First-principles data

## K2NiF4-type barium orthostannate
r2SCAN results
enthalpy of formation: -2.58 eV per atom

## O1 S2 Y2 [C2/m]
diffusion Monte Carlo on cohesion (with LDA's fixed nodes, against r²SCAN) results
DMC correction to the cohesive energy: 0.10 eV per atom

## Tb-Mg-Co compound TbMgCo₄ [F4̄3m], (2 1 0) surface
r2SCAN results
surface energy σ: 1.84 J/m2

## iron gallium silicide Fe₃GaSi₂ [P6/mmm]
r²SCAN+DMFT at 600 K with a fixed double counting results
magnetic-ion share of the DMFT DOS at the gap edge where that share is smaller (0 if gapless or if a wide band sets the gap): 0.00 %

## half-Heusler ZrPdSn
HSE06 results
computed energy band gap: 0.67 eV

## Ni(NO3)2·2H2O [P21/c]
r²SCAN+U+rVV10 results
mass density: 2.68 g cm⁻³
ΔE vs. competing phases: -7 meV atom⁻¹

## europium cobalt germanide EuCoGe₃ [I4mm]
r2SCAN results
magnetic moment per atom: 0.00 Bohr magnetons per atom

## BaIn4 [I4/mmm]
r2SCAN results
mass density: 6.54 g cm⁻³
ΔE vs. competing phases: -53 meV atom⁻¹
E_coh: 2.84 eV per atom
N(EF): 0.19 per eV per atom

## iron oxide Fe₁₁O₁₂ [P1̄]
PBEsol+DMFT at 600 K, paramagnetic results
largest DMFT instantaneous on-site magnetic moment (z component): 4.80 Bohr magnetons

## Th-Hg-Sn compound ThHg₂Sn [Fm3̄m]
r2SCAN results
magnetic moment per atom: 0.00 Bohr magnetons per atom

## sodium indate (NaInO₂) [R3̄m]
r²SCAN+rVV10 results
shear modulus μ: 66 GPa
elastic modulus (E): 165 GPa

## cesium magnesium fluoride Cs₂MgF₄ [I4/mmm]
HSE06 results
computed energy band gap: 8.45 eV

## Y(OH)2Cl [P21/m]
HSE06 results
computed lowest direct bandgap: 6.20 eV

## thallium yttrium selenide TlYSe₂ [R3̄m], (0001) surface
r²SCAN+rVV10 results
surface energy σ: 0.33 J/m2

## hafnium aluminum carbide HfAl₄C₄ [P3̄m1]
r2SCAN results
magnetic moment per atom: 0.00 Bohr magnetons per atom

## niobium boride NbB₃ [C2/c]
r2SCAN results
enthalpy of formation: -0.52 eV per atom

## magnesium tin nitride (MgSnN₂) [Pna2₁], (0 0 1) surface
r2SCAN results
remark: may be polar
surface energy σ: 2.20 J/m2

## Dy-Mn compound Dy₆Mn₂₃ [Fm3̄m], u: 5.2, j: 0.71, double counting: fixed, bands: pbesol, kelvin: 562
PBEsol+DMFT at 562 K with U = 5.2 eV, J = 0.71 eV and a fixed double counting, paramagnetic results
remark: 4f levels left out; 4f moments left out
DMFT-calculated electronic gap of the paramagnet: 0.0 eV
maximum single-axis long-lived local moment of the paramagnetic phase from DMFT: 3.31 Bohr magnetons
largest DMFT instantaneous on-site magnetic moment (z component): 3.54 Bohr magnetons

## indium telluride In₂Te [P4/nmm]
r²SCAN+rVV10 results
magnetic moment per atom: 0.00 Bohr magnetons per atom

## thorium platinum phosphide Th₂Pt₄P₃ [I4̄m2]
r2SCAN results
mass density: 13.27 g cm⁻³
ΔE vs. competing phases: 61 meV atom⁻¹
E_coh: 6.14 eV per atom
N(EF): 0.44 per eV per atom

## Co8 Ge1 Si2 [Immm], j: 0.3, double counting: fixed, bands: pbesol, kelvin: 600
PBEsol+DMFT at 600 K with J = 0.3 eV and a fixed double counting results
magnetic-ion share of the DMFT DOS at the gap edge where that share is smaller (0 if gapless or if a wide band sets the gap): 0.00 %

## barium copper arsenide BaCu₅As₃ [Cmcm]
r2SCAN results
mass density: 7.29 g cm⁻³
ΔE vs. competing phases: 8 meV atom⁻¹
E_coh: 3.71 eV per atom
N(EF): 0.36 per eV per atom

## gallium aluminum nitride GaAl₂N₃ [Cmc2₁]
G0W0@r²SCAN (with r²SCAN's spin-orbit coupling added) results
computed minimum direct band gap (G0W0+SOC): 5.36 eV
computed offset of the smallest direct gap above the band gap in G0W0 with SOC: 0.00 eV

## bismuth monosulfide (BiS) [P3̄m1]
r²SCAN+rVV10 results
volume: 27.6 Å3/atom